[r²SCAN+rVV10] short-circuited Pt(111)/wurtzite Al0.67Sc0.33N(0001)/Pt(111) capacitor, 16 cation layers thick, ordered alloy with minority cations in zigzag chains, fcc Pt strained to match the film, abrupt interfaces, single domain (remark: this method missed its lab check; includes any change in the interface's bonding): ΔΦ_B for electrons (P away from electrode − P toward electrode) = -0.33 eV, electron barrier change ΔΦ_n upon switching, scaled to the thick-film limit (polarization away from the electrode minus toward it) = -0.32 eV, screening length λ_eff = -0.013 Å
[r²SCAN+rVV10] a shorted capacitor of tetragonal (P4mm) PbTiO3 (001) between RuO2-ended SrRuO3(001) electrodes, 17 cation planes thick, ending in PbO, at -2% biaxial strain, cubic perovskite SrRuO3 strained to fit the film, abrupt single-domain model (remark: this method missed its lab check; sensitive to spin; carriers spilled into the film in r2SCAN+rVV10, so barriers and fields reflect a pinned band edge, not the interface; includes any change in the interface's bonding): ΔΦ_B for electrons (P away from electrode − P toward electrode) = 1.85 eV, electron barrier change ΔΦ_n upon switching, scaled to the thick-film limit (polarization away from the electrode minus toward it) = 2.23 eV, screening length λ_eff = 0.089 Å
[RPBE on r²SCAN+rVV10 geometries] tetragonal PbTiO3(001) thin film (space group P4mm) with platinum (001) top and bottom electrodes shorted together, 13 cation planes thick, ending in TiO2, fcc Pt strained to fit the film, abrupt single-domain model (remark: the same calculation in r2SCAN+rVV10 missed its lab check; a band edge is near the Fermi level in r2SCAN+rVV10, so carriers may spill into the film; includes any change in the interface's bonding): ΔΦ_B for electrons (P away from electrode − P toward electrode) = 0.53 eV
[PBEsol with a finer k-mesh on r²SCAN+rVV10 geometries] TiN/AlN/TiN stack in short circuit ((0001)-oriented wurtzite film, Ti-terminated (111) electrodes), MFM stack with abrupt interfaces, single-domain FE of 10 cation layers, rock-salt-phase TiN strained to the FE lattice (remark: the same calculation in r2SCAN+rVV10 missed its lab check; sensitive to spin; includes any change in the interface's bonding): ΔΦ_B for electrons (P away from electrode − P toward electrode) = -0.32 eV
[r²SCAN+rVV10] NiSi2(110)/wz-AlN(0001)/NiSi2(110) stack in short circuit, CaF₂-structure NiSi2 strained onto a film of 8 cation planes, atomically abrupt contacts, single-domain state (remark: this method missed its lab check; an electrode reconstructed; includes any change in the interface's bonding): ΔΦ_B for electrons (P away from electrode − P toward electrode) = -0.68 eV, electron barrier change ΔΦ_n upon switching, scaled to the thick-film limit (polarization away from the electrode minus toward it) = -0.67 eV, screening length λ_eff = -0.022 Å
[LDA on r²SCAN+rVV10 geometries] short-circuited SrVO3(001)/ZrO2(001)/SrVO3(001) capacitor with a polar Pca2_1 film and SrO-terminated electrodes, 8 cation planes thick, cubic perovskite SrVO3 strained to fit the film, abrupt single-domain model, polarization counted from cubic fluorite (remark: the same calculation in r2SCAN+rVV10 missed its lab check; the electrode is strained by up to 6.3%; sensitive to spin; includes any change in the interface's bonding): ΔΦ_B for electrons (P away from electrode − P toward electrode) = -0.22 eV
[LDA on r²SCAN+rVV10 geometries] zero-bias junction of FE Hf0.5Zr0.5O2(001) (Pca2_1) with Ti-terminated TiB2(0001) on both sides, 8 cation layers thick, ordered alloy, AlB2-type TiB2 strained to match the film, abrupt interfaces, single domain, polarization relative to cubic fluorite (remark: the same calculation in r2SCAN+rVV10 missed its lab check; a band edge is near the Fermi level in r2SCAN+rVV10, so carriers may spill into the film; includes any change in the interface's bonding): ΔΦ_B for electrons (P away from electrode − P toward electrode) = 0.43 eV
[LDA on r²SCAN+rVV10 geometries] tetragonal P4mm PbTiO3(001) slab between two VN(001) contacts held at the same potential, 17 cation planes thick, ending in PbO, rock-salt VN strained to fit the film, abrupt single-domain model (remark: the same calculation in r2SCAN+rVV10 missed its lab check; the electrode is strained by up to 5.3%; carriers spilled into the film in r2SCAN+rVV10, so barriers and fields reflect a pinned band edge, not the interface; includes any change in the interface's bonding): ΔΦ_B for electrons (P away from electrode − P toward electrode) = -0.06 eV